Computed values

phosphorene monolayer/Ru(11$\bar{2}$0) by r2SCAN+rVV10 (remark: the sheet didn't stay whole) → change in E$_{vac}$ after adding the 2D layer 0.010 eV
MoTe$_2$ monolayer/1T-TaSe$_2$ by r2SCAN+rVV10 → change in E$_{vac}$ after adding the 2D layer -0.194 eV